First-principles data

compound, system, theory, remark, "Rh 3d5/2 BE (vs. E_F, one-point calibration to experiment) [eV]", Rh 3d5/2 chemical shift referenced to the substrate's own Rh 3d5/2 line [eV]
Rh(111) (clean surface), "surface Rh atom (bonded to 9 Rh, and to O of the adsorbate; 0.1 Å above the adsorbate-free surface's top heavy atom; one of 2 alike) beside the adsorbed product of the step OMe* → H2C=O* + H* (earlier: OMe is adsorbed alone), adsorbed at a surface density of 1.01 × 10¹⁴ per cm²", RPBE ΔSCF on r2SCAN+rVV10 geometries, the product may have lower forms, 307.01, -0.21